[r2SCAN+rVV10] initially clean rutile SnO2(110) with 0.8 O atoms per nm² each replaced by 2 F atoms, 1.29 nm² supercell (remark: sensitive to the slab's thickness): broken backbonds per supercell = 0
[HSE] monoclinic hafnia in P21/c, Ta–N complex (TaHf–NO), charge +1, spin 1/2, on the O site with 3 Hf at a mean 2.08 Å, about C1 symmetry, nucleus: O with 1 Ta at 2.17 Å and 3 Hf at 2.18 to 2.29 Å, 2.85 Å from the atom with the most spin (remark: this charge is never the stable one): atomic p spin population ρp (PAW sphere) = 0.017 electrons
[PBEsol on rescaled r2SCAN geometries] dinickel silicide in Pnma, freestanding NW (wire axis ∥ [010], D = 0.57 nm), wire stoichiometry Ni6Si3, 9 atoms in the 1D unit cell (remark: functionals differ widely on its moments): N(EF) = 0.772 states/(eV atom)
[DD-r2SCAN] wurtzite aluminum nitride in P63mc, P on the N site (PN), spin magnetic moments of 1 and 0 μB in charge states +3 and +2, respectively (remark: the same atoms are lower as another defect; such values missed their lab check): spectral width of the emission at T = 0 K (e⁻ capture, initial q = +3) = 0.60 eV